According to r2SCAN on HSE06 geometries, F on O's site next to N on O's site in monoclinic HfO2 (P21/c) (charge +1, spin 1/2, on the O site with 3 Hf at a mean 2.08 Å and the O site with 3 Hf at a mean 2.08 Å, about C1 symmetry, nucleus: Hf with 5 O at 2.06 to 2.19 Å, 1 N at 2.10 Å and 1 F at 2.17 Å, 2.1 Å from the atom with the most spin) (remark: this charge is never the stable one) has a spin density integrated over the atom's Voronoi cell of 0.009 electrons. At the HSE06 ΔSCF on r2SCAN+rVV10 geometries level, a C atom (in C12H33HfN4; bonded to 3 H and N; C-N 1.48 Å) of reacted Hf(NEtMe)4 (turned into C12H33HfN4 (with H from the slab, on O)) on OH-terminated amorphous SiO2 (4.1 OH nm⁻²) (coverage 0.69 per nm²) (remark: its lab check passed, but had no case like this; one small patch, and a learned potential made the glass; the surface is metastable, as it has a lower form; other products may be lower) shows a C 1s core-electron binding energy (CEBE) from the adsorbate-free substrate's vacuum level on a scale anchored to one measured line of 290.69 eV. According to DFT (r2SCAN), an O atom (neighbours Ga at 1.86 Å (which has 4 O), Zn at 1.90 Å (4 O), In at 2.10 Å (4 O); 2.7 Å from the defect) at an O vacancy (charge +1; the missing O was bonded to 2 In and 1 Zn; nearest metals Zn at 1.9 Å, In at 2.2 Å, In at 2.5 Å, Zn at 2.8 Å and Zn at 3.1 Å) in amorphous InGaZnO4 cooled from the melt at 270 K/ps (remark: not checked against measurements; a learned potential made the glass; this form is never the stable one in HSE06) has an isotropic hyperfine interaction constant of the ¹⁷O nucleus of -62.2 MHz, a principal ¹⁷O HFCC (smallest in magnitude) of -51.5 MHz, a principal ¹⁷O hyperfine coupling constant of intermediate magnitude of -51.6 MHz and a ¹⁷O HFC tensor principal value of greatest magnitude of -83.6 MHz.